First-principles data

Q: What does DFT-r2SCAN give for the V_Ti-N_i complex in orthorhombic TiSi2 (Cmcm) (remark: not checked against measurements)?
A: The E_f − E_f,min for N sites, Ti-rich limit bounded by zero native defect formation energy is 2.12 eV, the E_f − E_f,min for N sites, Si-rich limit bounded by zero native defect formation energy is 0.00 eV and the formation energy relative to the most stable N site, at the midpoint of the chemical potential range is 0.30 eV.